Calculated properties

DFT-LDA predicts that BiIn5S2Te7 in Cm has a density of states within about 0.4 eV of the Fermi level of 0.229 states/eV per atom.

r2SCAN meta-GGA predicts that Ni5Cu7 in #156 (pressurized to 1.5 GPa) has a density of states within about 0.4 eV of the Fermi level of 0.725 states/eV per atom, a spin polarisation near the Fermi level of -38.74 % and a largest spin moment on one atom of 0.662 μB.